Q: What does DFT (PBE) give for the (110) surface of Mn [Fm-3m] (12.4 Å film) (remark: doubtful)?
A: The avg. NN distance rNN is 2.366 Å, the extent of the slab's atomic coordinates along the surface normal is 10.78 Å and the shortest interatomic distance d_min is 2.269 Å.

Q: What does DFT (PBE) give for a zirconium-on-lutetium substitution (Zr_Lu) in LuYO3 [P3m1] (under +1% of biaxial strain in the (0001) plane, 1 in 6) (remark: doubtful: the moment doesn't fit the electron count, so bands are partly filled on this k-mesh)?
A: The net magnetic moment of the simulation cell (spin only) is 0.862 Bohr magnetons and the maximum atom-resolved spin moment is 0.589 Bohr magnetons.